First-principles data

Cu₂AlRhO₄ (P-3m1) by r2SCAN+U => modulus of elasticity in shear 60 GPa, Young's modulus E 161 GPa